Calculated properties

| Crystal | Space group | Case | Theory | Remark | Result |
|---|---|---|---|---|---|
| Ni3(AsO4)2 | Cmce | - | r2SCAN+U | - | single-axis rms displacement u$_{rms}$ (Ni, 0 K) 0.039 Å; single-axis rms displacement u$_{rms}$ (As, 0 K) 0.033 Å; single-axis rms displacement u$_{rms}$ (O, 0 K) 0.053 Å |
| Cu2NiO4 | C2/c | - | r2SCAN+U | - | Cu phonon band center 283 cm-1; Ni phonon band center 179 cm-1; O phonon band center 470 cm-1 |
| cubic CaPtSi | P2$_1$3, #198 | holes | HSE06 + SOC | - | Seebeck coefficient at 600 K and a carrier concentration of 1e+18 cm⁻³ 14 uV/K; Seebeck coefficient at 600 K and a carrier concentration of 1e+19 cm⁻³ 14 uV/K; Seebeck coefficient at 600 K and a carrier concentration of 1e+20 cm⁻³ 14 uV/K; Seebeck coefficient at 600 K and a carrier concentration of 1e+21 cm⁻³ 14 uV/K |
| tetragonal SrAg$_2$V$_4$O$_{12}$ | P4/nbm, #125 | holes | HSE06 + SOC | The holes are so heavy that they may hop rather than move in bands, which the calculation assumes | Seebeck coefficient at 300 K and a carrier concentration of 1e+18 cm⁻³ 717 uV/K; Seebeck coefficient at 300 K and a carrier concentration of 1e+19 cm⁻³ 519 uV/K; Seebeck coefficient at 300 K and a carrier concentration of 1e+20 cm⁻³ 323 uV/K; Seebeck coefficient at 300 K and a carrier concentration of 1e+21 cm⁻³ 137 uV/K |
| monoclinic sodium aluminum tungstate | C2/c, #15 | - | r2SCAN | - | cohesive energy including spin-orbit coupling 6.06 eV atom⁻¹ |
| triclinic V$_9$S$_8$ | P1, #1 | - | r2SCAN+U and HSE06 | - | static k value 20.1 |
| brownmillerite dicalcium aluminate | - | - | r2SCAN | - | average linear coefficient of thermal expansion (CTE) at 100 K 4.1 ×10⁻⁶ K⁻¹; average linear coefficient of thermal expansion (CTE) at 200 K 7.9 ×10⁻⁶ K⁻¹; average linear coefficient of thermal expansion (CTE) at 300 K 9.8 ×10⁻⁶ K⁻¹; average linear coefficient of thermal expansion (CTE) at 400 K 10.7 ×10⁻⁶ K⁻¹; average linear coefficient of thermal expansion (CTE) at 500 K 11.3 ×10⁻⁶ K⁻¹; average linear coefficient of thermal expansion (CTE) at 700 K 11.9 ×10⁻⁶ K⁻¹ |
| cubic thorium pyrophosphate | - | - | r2SCAN | - | ⟨ε$_∞$⟩ 2.47 |
| LiNO3 | R-3c | - | r2SCAN | - | specific heat c$_v$ at 298 K 1.14 J/g·K |
| orthorhombic Mg$_2$VN$_3$ | Cmc2$_1$, #36 | at a temperature of 600 K | r2SCAN | - | lattice heat conductivity 16 W/(m·K); lattice thermal conductivity κ$_{pure}$ of isotopically pure material 16 W/(m·K); lattice thermal conductivity at a grain size of 100 nm 11 W/(m·K); phonon thermal diffusivity D$_{ph}$ 5.1 mm²/s; isochoric heat capacity per unit volume 3.11 MJ/(m³ K); C$_v$-weighted anharmonic phonon linewidth as % of frequency 1.9 |
| tetragonal FeInTeO$_6$ | P4$_2$nm, #102 | - | r2SCAN+U and HSE06 | - | frequency ω of the strongest infrared-active mode 439 cm-1; band strength A of the most intense IR absorption 2004 km/mol; sum of IR intensities 7813 km/mol; highest polar longitudinal optical phonon frequency 765 cm-1 |
| SrNb2V2O11 | Cm | electrons | r2SCAN + SOC | - | Seebeck coefficient at 300 K and a carrier concentration of 1e+18 cm⁻³ -539 uV/K; Seebeck coefficient at 300 K and a carrier concentration of 1e+19 cm⁻³ -344 uV/K; Seebeck coefficient at 300 K and a carrier concentration of 1e+20 cm⁻³ -173 uV/K; Seebeck coefficient at 300 K and a carrier concentration of 1e+21 cm⁻³ -83 uV/K |